First-principles data

In the lab, Fe8N (α''-martensite, bct, I4/mmm) shows a resistivity of 30 μΩ cm (film). phonons alone in PBEsol, with the spins held in order, at 300 K gives α″-Fe8N a phonon-limited resistivity at 300 K of 30.50 μΩ cm and a phonon-limited mean free path of electrons at 300 K of 5.2 nm.